When As3GeInZn (Cm, #8) is calculated with QSGW, the QSGW direct band gap is 0.47 eV.
When a (21-31) slab of Ce-Cu-In compound CeCuIn (P-62m, #189) is calculated with r2SCAN meta-GGA, the surface energy per unit area is 1.12 J/m².
When BaEuNbNdO6 (P-1, #2) is calculated with r2SCAN meta-GGA, the E_f is -3.26 eV per atom.
We ran HSE06 hybrid DFT on HfSe2S (P21/m) and found that its computed minimum direct band gap is 1.46 eV.
We ran r2SCAN+rVV10 on a (21-30) slab of scandium palladium aluminum silicide Sc3PdAl3Si2 (P-62m, #189) and found that its surface energy per unit area is 1.67 J/m².
We ran r2SCAN meta-GGA on the (10-11) rhombohedral Fe17Y2 surface and found that its r2SCAN-calculated energy of nondissociative adsorption of N2 is -1.21 eV.
When a (102) slab of Au-Tl-Bi compound Au2TlBi2 (P4/nmm, #129) is calculated with r2SCAN+rVV10, the E_vac − EF is 4.30 eV.
We ran r2SCAN+rVV10 on Cl6Cs2NaSb double perovskite (Fm-3m, #225) and found that its shear modulus is 13 GPa and its E is 34 GPa.
When sulvanite Cu3NbTe4 is calculated with DD-r2SCANH with spin-orbit coupling, the smallest vertical gap relative to the band gap Eg, both from DD-r2SCANH is 0.58 eV.
We ran r2SCAN meta-GGA on the (011) surface of SrLaZnRuO6 (Pc) (remark: may be polar) and found that its surface energy per unit area is 1.22 J/m².
When the Nb-Sn compound NbSn (P213, #198) is calculated with r2SCAN meta-GGA, the volume per atom is 20.2 Å³ per atom.
We ran r2SCAN meta-GGA on the Fe-Co-Al compound Fe3CoAl4 (P4/mmm, #123) (spin-restricted) and found that its theoretical density is 6.07 g cm⁻³, its cohesive energy per atom is 4.33 eV per atom and its electronic density of states at the Fermi level N(EF) is 1.118 per eV per atom.